PBE gives ZrGe₃O₈ in Pm (remark: doubtful) a hole eff. mass (directional harmonic avg.) of 7.418 m_e.
mBJ predicts that the magnesium cadmium zinc sulfide Mg₂CdZnS₄ in R-3m (remark: doubtful) has a hole eff. mass (directional harmonic avg.) of 1.320 m_e.
PBE predicts that SnSi3Ge4 in P-4m2 (remark: doubtful: the gap is so narrow that the bands may be inverted) has a hole eff. mass (directional harmonic avg.) of 0.072 m_e.
PBEsol gives In3GaAl2P6 in P3m1 (+3.38% shear strain between [11-20] and [0001]) a hole eff. mass (directional harmonic avg.) of 0.294 m_e, an energy relative to the unstrained structure of 2.728 meV atom⁻¹ and a σ_shear of 1.135 GPa.
rSCAN gives LaYLuScO₆ in R3 a hole eff. mass (directional harmonic avg.) of 1.356 m_e.
r²SCAN predicts that K₄HF₃ in P4/mmm has a hole eff. mass (directional harmonic avg.) of 1.625 m_e.
LDA gives T2-MgAl₂C₂ (-0.8% biaxial strain in the (11-20) plane) a hole eff. mass (directional harmonic avg.) of 0.621 m_e, an energy relative to the unstrained structure of 1.491 meV atom⁻¹ and an average in-plane stress (σ_xx + σ_yy)/2 (tensile > 0) of -2.619 GPa.
GLLB-SC predicts that cubic CsSnBr₃ (+1% biaxial strain in the (110) plane, other dimensions held) has a hole eff. mass (directional harmonic avg.) of 0.097 m_e.
PBEsol gives SnZrSi2O8 in Amm2 (at 1.5 GPa) a hole eff. mass (directional harmonic avg.) of 1.935 m_e.
PBEsol predicts that the yttrium gallium aluminum nitride YGaAlN₃ in P3m1 (remark: doubtful) has a hole eff. mass (directional harmonic avg.) of 1.028 m_e.
r²SCAN gives the lead hafnium titanium oxide Pb₃HfTi₂O₉ in P4/mmm a hole eff. mass (directional harmonic avg.) of 0.456 m_e.
AM05 predicts that the cesium yttrium silver fluoride Cs₂YAgF₆ in Fm-3m (+4.5% biaxial strain in the (110) plane, other dimensions held) (remark: doubtful) has a hole eff. mass (directional harmonic avg.) of 2.393 m_e.
PBE predicts that Ca₃AsPO₈ in R3m (+2% uniaxial strain along [11-20]) (remark: doubtful) has a hole eff. mass (directional harmonic avg.) of 2.721 m_e.
PBE predicts that the cadmium manganese telluride CdMnTe₂ in Cm (+1.5% uniaxial strain along [100]) (remark: doubtful) has a hole eff. mass (directional harmonic avg.) of 0.312 m_e.
LDA predicts that the lead aluminum tantalum oxide Pb₂AlTaO₆ in P4/mmm has a hole eff. mass (directional harmonic avg.) of 0.467 m_e.
r²SCAN gives the barium zirconium titanium oxide Ba₃ZrTi₂O₉ in Pmm2 (+2% uniaxial strain along [001]) (remark: doubtful) a hole eff. mass (directional harmonic avg.) of 1.395 m_e.
PBE gives LiCuZrS3 in Cmcm (remark: doubtful) a hole eff. mass (directional harmonic avg.) of 0.534 m_e.
PBE+D3(BJ) predicts that WMoSSe₃ in P3m1 has a hole eff. mass (directional harmonic avg.) of 0.841 m_e.
PBE gives the chromium gallium oxide CrGaO₃ in R32 (remark: doubtful) a hole eff. mass (directional harmonic avg.) of 3.613 m_e.
PBE gives Zn₅S₂SeTe₂ in I-4m2 (remark: doubtful) a hole eff. mass (directional harmonic avg.) of 0.250 m_e.
PBEsol gives the zinc hafnium oxide ZnHfO₃ in R3c a hole eff. mass (directional harmonic avg.) of 2.658 m_e.
optB88-vdW gives the strontium hafnium tin oxide Sr₂HfSnO₆ in I4/m (remark: doubtful) a hole eff. mass (directional harmonic avg.) of 2.442 m_e.
PBE gives HfZrBr8 in P2 (on the lattice of HfZrCl8) a hole eff. mass (directional harmonic avg.) of 0.733 m_e.
LDA predicts that the rubidium sodium oxide RbNa₃O₂ in P-3m1 (on the lattice of RbAg3O2) (remark: doubtful: the gap is so narrow that the bands may be inverted) has a hole eff. mass (directional harmonic avg.) of 0.687 m_e.